Computed values

Calculations on a surface Zn atom (bonded to O and 2 F, and to O of the adsorbate; 0.9 Å below the adsorbate-free surface's top heavy atom) beside intact adsorbed MeOH on fluorinated ZnO(10-10) (wurtzite) with F at 11.9 per nm² (adsorption density 0.75 nm⁻²) with r2SCAN ΔSCF on r2SCAN+rVV10 geometries (remark: its lab check passed, but had no case like this; the surface is metastable, as it has a lower form; its calibration, in a metal, may not carry over) yield a Zn 2p3/2 binding energy (referenced to the vacuum level of the adsorbate-free surface, calibrated to one measured line) of 1027.89 eV.